Computed values

| compound | symmetry | system | functional | computed smallest direct gap [eV] | expt. |
|---|---|---|---|---|---|
| β-gallium sesquioxide | C2/m, monoclinic | - | HSEsol | 4.102 | smallest direct gap 4.9 eV (β, ARPES) |
| Cs2NaGaH6 | Fm-3m, cubic | keeping the Cs2NaInH6 lattice | HSE06 | 2.245 | - |
| CBrN | Pmmn, orthorhombic | at 4 gigapascals | DD-RSH-CAM | 7.926 | - |
| Mg2Cd3Se3Te2 | R3m, rhombohedral | - | r2SCAN | 0.868 | - |
| SnHfGe2 | P3m1, trigonal | - | HSE06 | 0.848 | - |
| Ga2Al2PAs3 | Fmm2, orthorhombic | +1.5% biaxial strain in (001), no Poisson relaxation | B1WC | 1.907 | - |
| ZnCl2 | I-42d | - | HSE06 | 5.465 | - |
| Ba2Bi2O2Se3 | C2/m | - | DD-r2SCANH | 2.213 | - |